First-principles data

When MgMnCu₄In₂ (P4/mmm, no. 123) is calculated with r2SCAN with spin–orbit coupling, the MAE per unit volume is 0.0006 MJ/m³ and the magnetocrystalline energy is 0.0004 meV per magnetic atom.
When MgFeIr2 (P4/mmm) is calculated with r2SCAN with spin–orbit coupling, the MAE per unit volume is 0.70 MJ/m³ and the magnetocrystalline energy is 0.25 meV per magnetic atom.
We ran r2SCAN with spin–orbit coupling on vanadium monoselenide (VSe) (P6₃/mmc, no. 194) and found that its MAE per unit volume is 0.065 MJ/m³ and its magnetocrystalline energy is 0.015 meV per magnetic atom.
When La₂Co₂Ga (P4/mbm, no. 127) is calculated with r2SCAN with spin–orbit coupling, the MAE per unit volume is 0.30 MJ/m³ and the magnetocrystalline energy is 0.10 meV per magnetic atom.